First-principles data

According to r2SCAN, RuPt (space group P4/nmm) has a permittivity at 633 nm (ε1) of -36 and a permittivity at 633 nm (ε2) of 37.

According to r2SCAN, ordered Ba0.5Sr0.5Hg2 (space group #191) has a permittivity at 633 nm (ε1) of -6.9 and a permittivity at 633 nm (ε2) of 12.

At the r2SCAN level, SrNiGe2 (space group Cmcm) shows a permittivity at 633 nm (ε1) of -1.6 and a permittivity at 633 nm (ε2) of 11.

At the r2SCAN level, Ag2BiSnSe4 (space group R3m) shows a permittivity at 633 nm (ε1) of 19 and a permittivity at 633 nm (ε2) of 25.

According to r2SCAN, BaPdZn2Ga (space group #123) has a permittivity at 633 nm (ε1) of 3.9 and a permittivity at 633 nm (ε2) of 24.

According to r2SCAN, BaRhSi3 (space group #107) has a permittivity at 633 nm (ε1) of -7.0 and a permittivity at 633 nm (ε2) of 12.

According to r2SCAN, Zr3Cu3Zn8 (space group #71) has a permittivity at 633 nm (ε1) of -3.3 and a permittivity at 633 nm (ε2) of 16.

According to r2SCAN, Zr10WSb5 (space group #97) has a permittivity at 633 nm (ε1) of 1.8 and a permittivity at 633 nm (ε2) of 20.

At the r2SCAN level, BaPd3Si2 (space group #12) shows a permittivity at 633 nm (ε1) of -6.9 and a permittivity at 633 nm (ε2) of 11.

According to r2SCAN+U, CaMnRuO6 (space group #149) has a permittivity at 633 nm (ε1) of 9.6 and a permittivity at 633 nm (ε2) of 5.7.

At the r2SCAN level, Mg4PdAg2 (space group #166) shows a permittivity at 633 nm (ε1) of -17 and a permittivity at 633 nm (ε2) of 8.3.

According to r2SCAN, Y4NiPt3 (space group Pm) has a permittivity at 633 nm (ε1) of -1.5 and a permittivity at 633 nm (ε2) of 16.

According to r2SCAN, HfPd5Ag2 (space group #139) has a permittivity at 633 nm (ε1) of 3.7 and a permittivity at 633 nm (ε2) of 27.

According to r2SCAN, BaAu6Ge2 (space group P4/mmm) has a permittivity at 633 nm (ε1) of -5.1 and a permittivity at 633 nm (ε2) of 22.

According to r2SCAN+rVV10, SrAu3Sb (space group Cmcm) has a permittivity at 633 nm (ε1) of -7.6 and a permittivity at 633 nm (ε2) of 15.

According to r2SCAN, CaPdPtGa2 (space group P4/nmm) has a permittivity at 633 nm (ε1) of -12 and a permittivity at 633 nm (ε2) of 13.